First-principles data

AgSbS₂ (Pnma), (100) surface plane, 15.4 Å film / optPBE-vdW / calculated band gap 0.87 eV [measured: bulk AgSbS2 (phase not stated): band gap 1.72 eV]
LaRhPF (P4/nmm), (100) surface plane, 9.7 Å film / SG4 (remark: doubtful: it includes the strain energy of another functional's geometry) / surface energy 1.19 J/m²
YRh2GaSi (P4/nmm), (100) surface, 8.1 Å film / DFT (PBEsol) / calculated band gap 0.00 eV
NiO₂F (C222₁), Oᵢ⁰, 32-atom cell, from the pure elements / hybrid DFT (HSE06) (remark: doubtful: it includes the strain energy of another functional's geometry) / formation energy -6.62 eV
ScCo (Pm-3m) / TASK / calculated band gap 0.00 eV [measured: band gap 0 eV (CsCl type, a metal, no gap)]
rubidium magnesium silver telluride (RbMgAgTe₂) (I4̄m2), (100) surface plane, 11.2 Å film / DFT (LDA) / ionization potential 4.15 eV
Na (Im-3m), neutral Na vacancy, 32-atom cell, from the pure elements / DFT (r2SCAN) / formation energy 0.40 eV [measured: Na (bcc, Im-3m): vacancy formation energy 0.4 eV (approximate, may include vacancy clusters)]
CaPS₃ (R3̄) / HSE06+D3(BJ) / calculated widest gap near the Fermi level 3.763 eV / calculated gap between filled and empty levels 3.763 eV
MoSi2-type Ti₂Pd / optB88-vdW / density of states within about 0.4 eV of the Fermi level 0.806 states/eV per atom
lanthanum yttrium copper oxide (LaYCu₂O₄) (P3̄m1) / DFT (PBEsol) / shear modulus (Hill average) 28.58 GPa / Young's modulus (Hill average) 79.30 GPa / elastic constant C11 168.1 GPa / elastic constant C12 72.27 GPa / elastic constant C13 88.94 GPa
Ta₂IrAl₃ intermetallic (P6₃/mmc), Ir_Al⁰, 36-atom cell, from the pure elements / PET-OMAD-S (machine-learned potential) / formation energy -0.21 eV
tantalum niobium vanadium nitride (TaNb₂VN₄) (P6̄m2), Cr_V, 1 in 4 / PET-OMat-S (machine-learned potential) / substitution energy 1.54 eV
Ti₂Nb₅Mo intermetallic (I4/mmm), (100) surface plane, 11.4 Å film / DFT (r2SCAN) / work function 4.59 eV
Mg2Sc2Pt3 (R-3m) / HISS / density of states within about 0.2 eV of the Fermi level 0.469 states/eV per atom
manganese chromium selenide (MnCr₂Se₄) (Fd3̄m) / MS0 / largest spin moment on one atom 4.384 μB
Ag₃SbS₂Se₂ (C2) / r2SCANh / calculated gap between filled and empty levels 0.821 eV
TaWMo2 (Immm) / hybrid DFT (HSE06) / calculated band gap 0.00 eV
YScInN3 (Pmmn), Ge substituting for In, 1 in 8 / hybrid DFT (HSE06) (remark: doubtful: it includes the strain energy of another functional's geometry) / substitution energy 1.81 eV
Ca₂Bi₂SbPO₈ (Cm) / evGW0@r2SCAN / calculated band gap 3.59 eV
GeSi₇ (C2/m), Sb_Ge, 1 in 6 / PET-MAD-S 1.6 (machine-learned potential) / substitution energy 0.88 eV
KNa₂YBr₅Cl (P1) / hybrid DFT (HSE06) / energy of mixing from KNa2YCl6 and KNa2YBr6 in the R3 structure -1.252 meV/atom
lutetium iron germanide (LuFe₄Ge₂), thin (100)-oriented layer, about 10 Å thick, with Sn for the outermost Ge / hybrid DFT (HSE06) / net magnetic moment 1.51 μB per atom
gold bismuth oxide (AuBiO₂), thin (001)-oriented layer, about 12 Å thick (on the ordered crystal's own axes), with Sb for the outermost Bi / DFT (LDA) / ionization potential 5.46 eV
Ni₅SiSe₂ (I4/mmm) / r2SCAN+rVV10 / density of states within about 0.4 eV of the Fermi level 0.548 states/eV per atom
Mo₂P₃As (Cm), (010) surface plane, 9.4 Å film / DFT (LDA) (remark: doubtful: it includes the strain energy of another functional's geometry) / surface energy 2.58 J/m²
Hf3ZrTiSe9Cl, sheet, far pair / DFT (r2SCAN) / density of states within about 0.4 eV of the Fermi level 0.354 states/eV per atom
BaZnO2 (Pna21), (100) surface, 12.6 Å film / HSE12 / electron affinity 0.68 eV
Ag5Se4 (I4/m), Cu substituting for Ag (6-fold site), 1 in 15 / hybrid DFT (HSE06) (remark: doubtful: it includes the strain energy of another functional's geometry) / substitution energy -0.19 eV
B5N2PAs2 (Cm), neutral B vacancy (site 4 of 5), 30-atom cell, from the pure elements / DFT (PBEsol) (remark: doubtful: a reported test of magnetic order or of stability may not show what is said of it) / formation energy 0.38 eV
Ca₄PdAu₂Ag intermetallic (R3̄m) / hybrid DFT (HSE06) / calculated band gap 0.00 eV
scandium silver aluminum germanide (Sc₃AgAl₃Ge₂) (P6̄2m), (101̄0) surface plane, 17.5 Å film / vdW-DF3-opt2 (remark: doubtful: it includes the strain energy of another functional's geometry) / surface energy 1.31 J/m²
Cu2CdGeSe2Te2 (Fmm2), Br substituting for Te, 1 in 8 / DFT (PBEsol) / density of states within about 0.4 eV of the Fermi level 0.298 states/eV per atom